{"compound": "VSn2NbS8", "space_group": "P2/m", "method": "r2SCAN", "N(E) within ~0.4 eV of E_F [states/eV per atom]": 0.214, "spin polarization near the Fermi level [%]": 69.83, "maximum spin magnetic moment on a single atom [μ_B]": 1.622}